r²SCAN molecular dynamics run on initially bare Si(100), with buckled dimers (p(2×2)), then modified (added HCl: 5.1 per nm²), recoil ejection of SiHCl from the surface, kick along the outward normal to the group SiHCl as a whole, which has 2 Si-Si bonds to the surface and whose Si lies 1.93 Å below the highest atom, 1.18 nm² cell at 0 K, one trajectory after a recoil of 6.046 eV finished: largest displacement in the slab (as the SiHCl comes clear) = 0.97 Å